Simulation summary

[HSE06] Mn2Co4Ga2C [I4/mmm], (101) surface, 16.8 Å film (remark: doubtful): vacuum work function = 4.48 eV
[HSE06] Y6ZnTe3S2 [C2/m]: N(E) within ~0.4 eV of E_F = 0.331 states/eV per atom
[r2SCANh] orthorhombic barium disilicide [Pnma], Cl_Si defect (site 1 of 3), 3.12% Cl-doped: theoretical widest band gap in the vicinity of the Fermi level = 0.999 eV, theoretical energy separation between the highest filled and lowest empty states = 0.999 eV, cell spin magnetic moment = 1 μ_B, maximum atom-resolved spin moment = 0.125 μ_B; vs measured: undoped BaSi2 (orthorhombic BaSi2 type, Pnma): band gap = 1.3 eV (300 K, indirect)
[PBEsol] BaSrZn2Sn2 [P-3m1] (remark: without LO-TO splitting): highest phonon wavenumber at q = 0 (without LO–TO splitting) = 185 cm-1